First-principles data

Vacancy-assisted Cd migration in AuAl2 in Fm-3m (on Al's site, paired with a vacancy of Al) was studied in PBEsol on r²SCAN geometries (remark: the same calculation in r2SCAN missed its lab check), where its activation energy for diffusion with a frozen-in vacancy concentration equals 0.91 eV.